PBEsol predicts that tetragonal Cs4TlBr5 in I4 ((001) plane strained biaxially by +1%) has a strain energy per atom of 0.909 meV per atom and an average in-plane normal stress (+ tensile, − compressive) of 0.319 GPa.
LDA predicts that RbMgBi in P4/nmm (-1.5% biaxial strain in the (110) plane) has a strain energy per atom of 2.526 meV per atom and an average in-plane normal stress (+ tensile, − compressive) of -0.840 GPa.
OFR2 predicts that trigonal ScGa2AlN4 in P3m1 (-4.5% (0001) biaxial strain, out-of-plane dimension fixed) has a strain energy per atom of 72.73 meV per atom and an average in-plane normal stress (+ tensile, − compressive) of -23.27 GPa.
rVV10 gives rhombohedral Bi3AsSe6 in R3m ((0001) plane strained biaxially by -1%) a strain energy per atom of 1.480 meV per atom and an average in-plane normal stress (+ tensile, − compressive) of -0.844 GPa.
PBEsol predicts that orthorhombic K2Li2SnTe4 in Fmm2 ((001) plane strained biaxially by +3.6%) has a strain energy per atom of 9.833 meV per atom and an average in-plane normal stress (+ tensile, − compressive) of 1.331 GPa.
HSE06 gives monoclinic In2Al2N3Sb in Pm ((100) plane strained biaxially by -1.5%) (remark: doubtful) a strain energy per atom of 5.946 meV per atom.
rSCAN predicts that tetragonal BeZnS2 in P-4m2 ((001) plane strained biaxially by -3%) has a strain energy per atom of 13.94 meV per atom and an average in-plane normal stress (+ tensile, − compressive) of -4.469 GPa.
PBEsol gives trigonal In3AlAs2Sb2 in P3m1 (under uniaxial strain of -1% in the [0001] direction) a strain energy per atom of 0.834 meV per atom and a uniaxial tensile stress (negative in compression) of -0.892 GPa.
vdW-DF-cx gives rhombohedral lanthanum aluminum oxide ((0001) plane strained biaxially by -1.5%) a strain energy per atom of 7.143 meV per atom and an average in-plane normal stress (+ tensile, − compressive) of -6.941 GPa.
r2SCAN predicts that CdP2 in Pna21 (+2.4% biaxial strain in the (001) plane, other dimensions held) has a strain energy per atom of 11.61 meV per atom and an average in-plane normal stress (+ tensile, − compressive) of 3.138 GPa.
PET-OMat-S (machine-learned potential) predicts that orthorhombic WAlO4 in Cmmm (under uniaxial strain of -1.5% in the [001] direction) (remark: doubtful: it relaxed to a cell whose proportions differ from the given one's by over 8%) has a strain energy per atom of 1.409 meV per atom and a uniaxial tensile stress (negative in compression) of -2.835 GPa.
MACE-MPA-0+D3(BJ) (machine-learned potential) predicts that alpha-V2O5 in Pmmn (+3% biaxial strain in the (100) plane, other dimensions held) has a strain energy per atom of 9.584 meV per atom and an average in-plane normal stress (+ tensile, − compressive) of 3.570 GPa.
PBEsol gives zinc-blende cadmium(II) sulfide in F-43m (under uniaxial strain of -0.75% in the [111] direction) a strain energy per atom of 0.307 meV per atom and a uniaxial tensile stress (negative in compression) of -0.510 GPa.
rVV10 gives hexagonal LaFBr2 in P63/mmc (under uniaxial strain of -0.75% in the [11-20] direction) a strain energy per atom of 0.333 meV per atom and a uniaxial tensile stress (negative in compression) of -0.528 GPa.
r2SCAN predicts that tetragonal ZnAlBO4 in I-4 ((001) plane strained biaxially by +0.8%) has a strain energy per atom of 0.802 meV per atom and an average in-plane normal stress (+ tensile, − compressive) of 1.596 GPa.
PET-OMat-S+D3(BJ) (machine-learned potential) gives HfSSe in P3m1 (-2.4% biaxial strain in the (0001) plane, other dimensions held) a strain energy per atom of 12.86 meV per atom and an average in-plane normal stress (+ tensile, − compressive) of -3.911 GPa.
PBEsol predicts that Tl2PdHgCl6 in C2/m (+4.5% shear strain between [001] and [010]) has a strain energy per atom of 1.312 meV per atom and a shear stress τ of 0.335 GPa.
PBEsol+D3 predicts that rhombohedral HgZn3Se2Te2 in R3m (under uniaxial strain of +2% in the [1-100] direction) has a strain energy per atom of 1.395 meV per atom and a uniaxial tensile stress (negative in compression) of 0.899 GPa.
LDA predicts that tetragonal bismuth oxyselenide (Bi2O2Se) in I4/mmm ((100) plane strained biaxially by +3%) has a strain energy per atom of 14.82 meV per atom and an average in-plane normal stress (+ tensile, − compressive) of 4.180 GPa.
PET-MAD-S 1.6 (machine-learned potential) predicts that ilmenite-type magnesium metasilicate (under uniaxial strain of +0.75% in the [1-100] direction) has a strain energy per atom of 0.584 meV per atom and a uniaxial tensile stress (negative in compression) of 2.841 GPa.
r2SCAN gives Sr2Bi2O7 in Imma (-0.8% uniaxial strain along [001]) a strain energy per atom of 0.498 meV per atom and a uniaxial tensile stress (negative in compression) of -1.321 GPa.
PET-OMAD-S+D3(BJ) (machine-learned potential) predicts that 2H-WSe2 in P63/mmc (+3% shear strain between [11-20] and [0001]) has a strain energy per atom of 1.427 meV per atom and a shear stress τ of 0.775 GPa.
r2SCAN predicts that rhombohedral B2PSb in R3m (under uniaxial strain of -1% in the [11-20] direction) has a strain energy per atom of 1.276 meV per atom and a uniaxial tensile stress (negative in compression) of -2.784 GPa.
PET-OMat-S (machine-learned potential) gives spinel germanium(IV) nitride (ε = +3% along [111], all other strain components zero) a strain energy per atom of 13.47 meV per atom and a uniaxial tensile stress (negative in compression) of 13.65 GPa.